* InNbI$_{8}$ in No. 63: r2SCAN+rVV10 density ρ 4.92 g/cm^3, formation energy with respect to competing phases 22 meV/atom, cohesive energy per atom 2.64 eV/atom
* Li$_{2}$GeTeO$_{6}$ in No. 146: PBE formation enthalpy -1.49 eV/atom